Computed values

According to r2SCAN on HSE06 geometries, the nitrogen-nitrogen pair (N_O–N_O) in magnesium oxide (charge +2, spin 1, about D2h symmetry, nucleus: Mg with 5 O at 2.03 to 2.11 Å and 1 N at 2.34 Å, 2.34 Å from the atom with the most spin, mean of 4 alike) (remark: the isotropic part lacks core polarization) has a ²⁵Mg isotropic hyperfine coupling constant of -2.60 MHz and a ²⁵Mg axial hyperfine parameter b (A∥ = a + 2b) of -0.56 MHz. According to ωB97M-V//ωB97X-D3(BJ), the gas-phase silylation VOCl3 + Si2Cl6 → VO(SiCl3)Cl2 + SiCl4 (remark: not checked against measurements) has a H(TS) − H(separated reactants) at 298 K on the singlet (S = 0) surface of 219.9 kJ/mol. According to r2SCAN+rVV10, the band of the Si-O stretch of OH bonded to Hf and Si (mixed with the torsion of OH bonded to Si; 2 modes per cell) at the reacting site before the step O-H* + O-Hf(OH)3* → (O)2Hf(OH)2* + H2O (earlier: HfCl4 binds at O-H and loses Cl as HCl, then H2O replaces the grafted group's Cl with OH, releasing HCl (three times)) on amorphous SiO2 surface carrying 4.1 × 10¹⁴ OH/cm² (1.5 nm² surface cell) (remark: such values missed their lab check in r2SCAN+rVV10; one small patch, and a learned potential made the glass) has an intensity-weighted centroid of the harmonic frequencies of 915 cm^-1 and a harmonic wavenumber after deuteration (H → D) of 837 cm^-1. At the r2SCAN ΔSCF on r2SCAN+rVV10 geometries level, a surface N atom (bonded to 5 Ti, and to Si of the adsorbate; 0.3 Å above the adsorbate-free surface's top heavy atom) beside intact adsorbed Si(OEt)4 on pristine TiN (100) facet (coverage 0.86 × 10¹⁴ cm⁻²) (remark: its lab check passed, but had no case like this) shows an initial-state contribution to the N 1s core-level shift relative to the substrate peak of -0.23 eV.